DFT results

[HSE] LaScO3 (space group P21/m), (001) surface, 19.2 Å film: IP = 6.20 eV
[r²SCAN] CuScSe2(11-20) slab (space group P3m1, No. 156), 3.9 Å thick film: IP = 5.38 eV
[r2SCAN+rVV10] ordered WSe0.5Te1.5 (space group P21/m, No. 11), two-dimensional crystal, 1-layer slab (remark: doubtful): IP = 5.10 eV
[HISS] Li2S (space group Pnma), (010) surface, 3.8 Å film: IP = 5.28 eV
[PBE0@PBE] BiSbTe3, sheet: IP = 5.74 eV
[SCAN+rVV10] Mn2GeI6 (space group P-31m), sheet, 1 layer (remark: not the ground state): IP = 6.08 eV
[MVS] rhenium ditelluride (ReTe2) (space group P-1, No. 2), two-dimensional crystal, 1-layer slab: IP = 5.08 eV
[TASK] BBiCaS4 (space group C2/m, No. 12), two-dimensional crystal, 1-layer slab: IP = 6.40 eV
[r²SCAN] MoN3Y(001) slab (space group C2/c, No. 15), 8.6 Å thick film: IP = 5.83 eV
[LAK] boron monoselenide (BSe), two-dimensional crystal: IP = 5.97 eV
[HSEsol+SOC] ordered In0.6Al0.4As0.8Sb0.2(010) slab (space group Imm2, No. 44), 6.4 Å thick film: IP = 5.08 eV
[TASK] PRbS3(110) slab (space group Immm, No. 71), 5.4 Å thick film: IP = 5.52 eV
[HSE] CsPb2Cl5 (space group Immm), (100) surface, 6.5 Å film: IP = 6.76 eV
[PBEsol+U] CuO3Y(100) slab (space group Pnma, No. 62), 12.4 Å thick film: IP = 5.80 eV
[GGA-PBEsol] SSe2Zn3(010) slab (space group Cc, No. 9), 11.8 Å thick film: IP = 5.74 eV
[HSE] ordered GaP0.8As0.2(100) slab (space group I-4m2, No. 119), 7.8 Å thick film: IP = 5.71 eV